Calculated properties

* methylated amorphous SiO2 as a model for SiOCH, with 2.8 Si–CH3 nm⁻² and 1.4 OH nm⁻², reaction Ru(tmm)(CO)3 → Ru(tmm)(CO)2* + CO (Ru(tmm)(CO)3 = tricarbonyl(trimethylenemethane)ruthenium) at a full inhibitor layer of benzoic acid (bound by PhCOOH + OH* → C7H5O2* + H2O; 0.7 per nm²), 10 Pa gas pressure, 1.45 nm² cell: transition-state theory on r2SCAN+rVV10 (remark: not checked against measurements; one patch of a glass that a learned potential made; the slab may have a lower form; with estimated vibrations) Arrhenius Ea of the reaction from the adsorbed state at 250 °C 1.68 eV, log10 of the first-order pre-exponential factor for reaction of the adsorbed species in s⁻¹ at 250 °C 13.1, log k (base 10, k in s⁻¹) for the surface reaction from the adsorbed state at 250 °C -3.1, log10 of the reverse rate constant in s⁻¹ at 250 °C 9.3, activation energy from the local Arrhenius slope for gaseous product desorption at 250 °C 0.29 eV, base-10 logarithm of the Arrhenius A factor for release of the gaseous product from the surface, in s⁻¹, at 250 °C 14.0
* amorphous Si3N4 with surface densities of 4.3 NH2 and 4.3 NH per nm², reaction N-H* + MoO2Br2 → N-MoO2Br* + HBr at a full inhibitor layer of acetic acid (bound by AcOH + NH2* → C2H3O2* + NH3; 4.3 per nm²), less one molecule per cell,, 10 Pa gas pressure, 1.16 nm² cell: transition-state theory on rev-vdW-DF2//r2SCAN+rVV10 (remark: not checked against measurements; its edge-sharing tetrahedra may be unusually reactive; one patch of a glass that a learned potential made; the slab has a lower form; with estimated vibrations) Arrhenius Ea of the reaction from the adsorbed state at 400 °C 1.24 eV, log k (base 10, k in s⁻¹) for the surface reaction from the adsorbed state at 400 °C 3.9, log10 of the reverse rate constant in s⁻¹ at 400 °C 11.5, base-10 logarithm of the reactive sticking coefficient, 400 °C -5.9